Computed values

When the B_Si–Mg_Si center in 4H-SiC [#186] (4H polytype, charge -1, spin 1, on the quasi-cubic site of Si and the quasi-cubic site of Si, about C1 symmetry, nucleus: Si with 4 C at 1.87 to 1.91 Å, 1.89 Å from the atom with the most spin) is calculated with r2SCAN on HSE06 geometries (remark: the ground state is unsure; the isotropic part lacks core polarization), the isotropic hyperfine interaction with the ²⁹Si nucleus is 14.7 MHz and the anisotropic part b of the silicon-29 hyperfine interaction (where A∥ = a + 2b) is -0.47 MHz. When the Sb_Si–Se_Si center in diamond cubic Si (charge 0, spin 1/2, about C3v symmetry, nucleus: Si with 4 Si at 2.36 Å, 4.46 Å from the atom with the most spin, mean of 3 alike) is calculated with DD-PBE0 on HSE06 geometries (remark: probably depends on the cell's size; the isotropic part lacks core polarization), the isotropic hyperfine interaction with the ²⁹Si nucleus is -15.2 MHz and the anisotropic part b of the silicon-29 hyperfine interaction (where A∥ = a + 2b) is 0.08 MHz.